{"formula": "NbMoO5Cl", "sg": "Pm, No. 6", "xc": "r2SCAN", "electronic dielectric constant": 4.37}
{"formula": "Na3SbS4", "sg": "I-43m, No. 217", "xc": "r2SCAN", "electronic dielectric constant": 4.37, "minimum optical phonon frequency at q = 0 [cm⁻¹]": 54, "highest Γ-point phonon frequency including LO–TO splitting [cm⁻¹]": 399, "average polar-mode frequency ⟨ω⟩ [cm⁻¹]": 64}
{"formula": "CaNbVO6", "sg": "P1, No. 1", "xc": "PBEsol", "electronic dielectric constant": 4.74, "minimum optical phonon frequency at q = 0 [cm⁻¹]": 132, "highest Γ-point phonon frequency including LO–TO splitting [cm⁻¹]": 927, "total hyperbolic bandwidth [cm⁻¹]": 653}
{"formula": "Li2Si4O9", "sg": "R-3, No. 148", "xc": "r2SCAN", "electronic dielectric constant": 2.16}